Computed values

amorphous InGaZnO4 (cooled at 270 K/ps), Zn atom (bonded to 4 O; 2.67 Å from the defect) at interstitial H (charge +1; as a hydroxyl; nearest metals In at 2.5 Å, Zn at 2.5 Å, Zn at 2.7 Å, Zn at 2.7 Å and In at 2.7 Å) / LAK on r2SCAN geometries (remark: such values missed their lab check; a learned potential made the glass) / quadrupole coupling C_Q of ⁶⁷Zn 26.2 MHz